[r2SCAN meta-GGA] indium vacancy after addition of 2 H in the near-interface region of Al2O3 (amorphous) on In2O3(001) (bixbyite), 3.7 Å into the bixbyite In2O3 from interface 1 (remark: one site in one model; shallow levels aren't counted): equilibrium charge state (EF at the VBM of bixbyite-phase In2O3) = 2 e, stable defect charge at EF − E_VBM = Eg in bixbyite In2O3 = -1 e
[r2SCAN+rVV10] single Sn adatom at a close-packed step of Mo(110) (remark: this method missed its lab check on metal adatoms; the slab's magnetism may be an artefact): step-foot adsorption energy, E_ads = E(slab+atom) − E(slab) − E(atom) = -5.432 eV
[DD-PBE0 on HSE06 geometries] hexagonal La2O3 (space group P-3m1), F on O's site next to Ge on La's site, charge +1, spin 1/2, on the O site with 6 La at a mean 2.73 Å, about Cs symmetry, nucleus: F with 5 La at 2.54 to 2.91 Å, part of the defect, 3.3 Å from the atom with the most spin (remark: this charge is never the stable one): ¹⁹F isotropic hfc constant = 36.1 MHz, ¹⁹F dipolar hyperfine coupling T (A∥ = A_iso + 2T) = 6.42 MHz, ∫(ρ↑ − ρ↓) dV over the atom's Voronoi cell = 0.016 electrons
[r2SCAN meta-GGA] α-GaN, Ga-site Al neighboring Ga-site Al (Al_Ga–Al_Ga), charge 0 (remark: such values missed their lab check): initial-state N 1s core-level binding energy shift relative to the pristine crystal for an atom 1.1 Å from the defect center = -0.38 eV, initial-state N 1s core-level binding energy shift relative to the pristine crystal for an atom 2.1 Å from the defect center = -0.21 eV, mean initial-state N 1s binding energy shift of 2 atoms at 2.5 Å from the defect centre, relative to the pristine crystal = -0.20 eV, initial-state N 1s core-level binding energy shift relative to the pristine crystal for an atom 3.0 Å from the defect center = -0.18 eV, initial-state N 1s core-level binding energy shift relative to the pristine crystal for an atom 3.1 Å from the defect center = -0.18 eV, initial-state N 1s core-level binding energy shift relative to the pristine crystal for an atom 3.3 Å from the defect center = -0.18 eV